Simulation summary

RPBE run on a single Pt adatom on Os(0001) (remark: the same calculation in r2SCAN+rVV10 missed its lab check on metal adatoms) finished: adsorption energy relative to the free atom (negative = bound) = -4.922 eV
rev-vdW-DF2 run on CO release from adsorbed Rh(acac)(CO)2, leaving Rh(acac)(CO)* and CO*, over Rh(211) at a precoverage of 5.6 CH3 per nm², 1.78 nm² cell, acac: acetylacetonate (remark: this method missed its lab check on clean surfaces' barriers) finished: forward activation barrier from the adsorbed reactant = 0.16 eV, transition-state level on the energy profile, with the gas-phase reactant as zero = -2.19 eV, change in apparent activation energy relative to the clean surface, both measured from the gas phase = 1.82 eV
DFT-HSE06 run on 4H-SiC (P63mc, No. 186), Ti substituting for Si paired with P substituting for C, on the quasi-cubic site of C and the quasi-cubic site of Si, net spin 0 μB at charge +1 and 1 μB at charge 0 finished: ε(+/0) − Ev = 2.34 eV, Ec − ε(+/0) = 0.80 eV
DFT-HSE06 run on AlN, Cr substituting for Al, charge +2, spin 1/2, about Cs symmetry, nucleus: Al with 4 N at 1.87 to 1.97 Å, 3.16 Å from the atom with the most spin, mean of 2 alike (remark: the isotropic part lacks core polarization) finished: ²⁷Al isotropic hyperfine coupling constant = 12.6 MHz, ²⁷Al anisotropic hyperfine constant b (A∥ = a + 2b) = 1.40 MHz
DFT-HSE06 run on bixbyite In2O3, Os substituting for In, Q = +3, S = 1, In site, CN 6, avg. d(In–O) = 2.19 Å, ~C2 finished: total spin population on the In atoms = 0.05 electrons, total spin population on the O atoms = 0.65 electrons, total spin population on the Os atoms = 1.31 electrons
r2SCAN with semicore states run on In-Ga-O in the amorphous phase (In:Ga at. ratio 1:2), In atom (bonded to 6 O at 2.05 to 2.62 Å), melt-quench model no. 3, without defects (remark: such values missed their lab check, which had only other elements; a learned potential made the glass) finished: nuclear quadrupole interaction constant C_Q(¹¹⁵In) = 427 MHz
LAK on r2SCAN geometries run on a-InGaZnO (In:Ga:Zn = 3:1:1), O atom (bonded to 1 In and 3 Zn at 2.01 to 2.13 Å), melt-quench model no. 8, without defects (remark: such values missed their lab check; a learned potential made the glass) finished: ¹⁷O quadrupole coupling C_Q (eQV_zz/h) = 3.34 MHz
LAK on r2SCAN geometries run on amorphous Ga-Zn oxide (Ga:Zn = 5:1), Ga atom (bonded to 4 O; to 5 O without the defect; 3.47 Å from the defect) at two interstitial H from a split H2 (charge 0; as one H on metal and a hydroxyl; the metals nearest to either H are Ga at 1.6 Å, Ga at 2.4 Å, Ga at 2.5 Å, Zn at 2.8 Å and Ga at 3.0 Å) (remark: such values missed their lab check; a learned potential made the glass) finished: nuclear quadrupole coupling constant C_Q of ⁷¹Ga = 16.5 MHz
r2SCAN+rVV10 run on polar orthorhombic (Pca21) Hf0.5Zr0.5O2 with Sn on 6.25% of the cation sites, (111) growth plane, -2% biaxial strain, disorder represented by a single quasi-random Hf15Zr15Sn2O64 supercell finished: effective coordination of O atoms = 3.4, average bond distance of O to its bonded neighbors = 2.122 Å
harmonic transition-state theory on rev-vdW-DF2 run on reaction Ti(CH3)2Cp2* → Ti(CH3)2(Cp)* + (Cp)* on Si-terminated TiSi(210) (axes b < c < a) (remark: this method missed its lab check on barriers; DFT didn't follow the whole path; the saddle is mainly another motion than the bond's breaking) finished: log10(kf/s⁻¹) at 200 °C = 0.3, log10(kf/s⁻¹) at 300 °C = 2.6, log10(kf/s⁻¹) at 400 °C = 4.1, 300 °C reverse rate constant per site at unit coverages, log10(k/s⁻¹) = -7.4, log10 of the fraction of gas-phase collisions with the surface that lead to reaction at 300 °C = -6.1
RPBE//rev-vdW-DF2 run on bond scission in adsorbed SiFCH3 yielding SiCH3* + F* on the Ni/Si termination of NiSi(010) (Miller indices for b < a < c) finished: forward activation barrier from the adsorbed reactant = 0.28 eV
rev-vdW-DF2 run on Al(C2H5)3Br* + ZrBr3* → Al(C2H5)2Br* + Zr(C2H5)Br3* over Al-terminated ZrAl3(110) in the D0_23 structure finished: length of the breaking Al-C bond in the transition state = 2.18 Å, carbon-zirconium distance in the activated complex (bond being formed) = 3.71 Å, ν‡ (magnitude of the imaginary frequency, fixed slab) = 254 cm^-1, Bader charge on the adsorbate in the transition state (net) = -1.34 e, ΔZPE‡ (forward) = 0.00 eV
ωB97M-V/C-PCM//B3LYP-D4 run on the aqueous cleavage of the Si-N bond of SiCl(OH)2-NHSiH3 (a cluster model of nitride with leftover Cl) by HF with H3PO4, 3 further explicit waters, etchant at 1 mol/L, its parts already together, associative path (remark: this method missed its lab check; ωB97M-V's Si-N barriers are far below those from measured etch rates) finished: largest free energy barrier at 25 °C measured from the reactants or any preceding minimum = 52.9 kJ/mol, log10 of the per-bond transition state theory rate in s⁻¹ at 25 °C with 1 M preformed etchant complex = 3.5
DFT-r2SCAN run on amorphous In-Ga-Zn oxide (In:Ga:Zn = 2:1:1), 11 O atoms (those within 4 Å of the defect) at an O vacancy (charge +2; the missing O was bonded to 2 Ga and 1 Zn; nearest metals Ga at 1.8 Å, Zn at 1.9 Å, Ga at 2.7 Å, Ga at 2.7 Å and Ga at 3.4 Å) (remark: not checked against measurements; a learned potential made the glass; without the cell's charged background, about 0.2 eV higher per unit of positive charge) finished: mean initial-state O 1s core-level shift (CLS) in binding energy vs. the same atoms without the defect = 0.12 eV
DFT-HSE06 run on low quartz (SiO2), S substituting for O paired with C substituting for Si, charge -1, spin 1/2, about C1 symmetry, nucleus: Si with 4 O at 1.61 to 1.63 Å, 2.62 Å from the atom with the most spin (remark: a lower, rearranged state exists; the isotropic part lacks core polarization) finished: ²⁹Si a_iso = -5.91 MHz, anisotropic ²⁹Si hyperfine constant b (A∥ = a + 2b) = -1.64 MHz
DFT-r2SCAN run on In-Zn-O in the amorphous phase (In:Zn at. ratio 1:2), O atom (bonded to 3 In and 1 Zn; 3.62 Å from the defect) at an O vacancy (charge +2; the missing O was bonded to 2 In and 2 Zn; nearest metals Zn at 1.9 Å, In at 1.9 Å, Zn at 2.0 Å, In at 2.5 Å and Zn at 3.0 Å) (remark: such values missed their lab check; a learned potential made the glass) finished: ¹⁷O quadrupole coupling C_Q (eQV_zz/h) = 2.73 MHz, η (EFG) = 0.80
r2SCAN+rVV10 run on pristine surface of amorphous Al2O3, surface Al atom (bonded to 3 O, and to Br of the adsorbate; 0.1 Å below the adsorbate-free surface's top heavy atom) beside reacted HBr (split into Br (on Al) and H (on O)), at a coverage of 0.90/nm² (remark: one small patch, and a learned potential made the glass; other products may be lower) finished: smallest bond length d(Al–O) = 1.71 Å, longest Al–O bond = 1.82 Å, Al–Br bond length to the adsorbate = 2.28 Å
DFT-PBEsol run on H diffusion along the Σ11 (113)[1-10] symmetric tilt grain boundary in bcc Mo (remark: the same calculation in r2SCAN missed its lab check) finished: diffusion activation energy along [1-10], including any defect formation = 0.40 eV, diffusion activation energy along [33-2], including any defect formation = 1.26 eV, activation energy difference relative to bulk diffusion, along the easiest direction = 0.24 eV, activation enthalpy of s·δ·Dgb relative to volume diffusion, lowest-energy direction = -0.76 eV
r2SCAN on HSE06 geometries run on monoclinic HfO2, Sc substituting for Hf, charge +1, spin 1, about C1 symmetry, nucleus: O with 3 Hf at 2.04 to 2.21 Å, 2.64 Å from the atom with the most spin (remark: a lower, rearranged state exists; in a test radical the isotropic part was over 25% off the all-electron value) finished: isotropic ¹⁷O HFCC = -9.91 MHz, ¹⁷O anisotropic hfi parameter (A∥ − a)/2 = -7.57 MHz
DFT-PBEsol run on (2×1)-reconstructed Si(100) surface with each dimer atom capped by a single H, band of the antisymmetric C-H stretch of CH2 bonded to C and Si (mixed with the antisymmetric C-H stretch of CH2 bonded to two C; one mode per cell) at the reacting site after the step Si-H* + Si(nPr)Cl3 → Si-Si(nPr)Cl2* + HCl, lateral cell size 1.2 nm² (remark: not checked against measurements; the product may have lower forms) finished: integrated IR absorption intensity per cell, polarised along the surface normal = 0.8 km/mol
G0W0@ωB97X-D3(BJ)//ωB97X-D3(BJ) run on gaseous Ru(dmae)2, name: bis(2-dimethylaminoethoxo)ruthenium (remark: not checked against measurements; a ground state's spin is unsure) finished: binding energy of occupied level 19 counted down from the HOMO, degenerate levels counted once = 13.2 eV, binding energy of occupied level 20 counted down from the HOMO, degenerate levels counted once = 13.3 eV, binding energy of occupied level 21 counted down from the HOMO, degenerate levels counted once = 13.4 eV, binding energy of occupied level 22 counted down from the HOMO, degenerate levels counted once = 13.4 eV, binding energy of occupied level 23 counted down from the HOMO, degenerate levels counted once = 14.1 eV, binding energy of occupied level 24 counted down from the HOMO, degenerate levels counted once = 14.4 eV
rev-vdW-DF2 run on amorphous InGaZnO4 with 6.9 OH per nm², band of the Mo-Cl stretch of Cl bonded to Mo (mixed with the In-O stretch of OH bonded to Ga and In; one mode per cell) at the reacting site before the step O-H* + O-MoO2Cl* → (O)2MoO2* + HCl (earlier: MoO2Cl2 binds at O-H and loses Cl as HCl), 1.2 nm² cell (remark: such values missed their lab check in r2SCAN+rVV10; one small patch, and a learned potential made the glass; less sure, as it couples to atoms that were held) finished: ν̃_harm = 385 cm^-1
DD-RSH-CAM run on tetragonal ordered AlSb0.5As0.5 (P-4m2, No. 115), Cr at an interstitial site, ordered alloy (remark: a lower state may be missing; a charge may not be stable; this method missed its lab check on levels) finished: full width at half maximum of the emission band at room temperature for electron capture at charge +2 = 0.22 eV
LAK on r2SCAN geometries run on In-Zn-O in the amorphous phase (In:Zn at. ratio 5:1), In atom (bonded to 5 O at 2.09 to 2.17 Å), melt-quench model no. 7, without defects (remark: such values missed their lab check, which had only other elements; a learned potential made the glass) finished: nuclear quadrupole interaction constant C_Q(¹¹⁵In) = 210 MHz